## Tl4Y3Li (R-3m)
DFT-r2SCAN results
Bader partial charge averaged over Li sites: 0.87 e
Bader partial charge averaged over Y sites: 1.52 e
Bader partial charge averaged over Tl sites: -1.36 e

## RhNiYLa (Amm2)
DFT-r2SCAN results
real part of the dielectric constant at a wavelength of 633 nm: -1.8
imaginary dielectric function ε_2(633 nm): 24

## PuK2O2Cl4 (C2/m)
DFT-HSE06 results
calculated band gap: 2.62 eV

## NiSc3 (Pnma)
DFT-r2SCAN results
absorptive part of the interband relative permittivity at 0.5 eV: 41
absorptive part of the interband relative permittivity at 0.75 eV: 30
absorptive part of the interband relative permittivity at 1 eV: 28
absorptive part of the interband relative permittivity at 1.25 eV: 28
absorptive part of the interband relative permittivity at 1.5 eV: 25
absorptive part of the interband relative permittivity at 2 eV: 19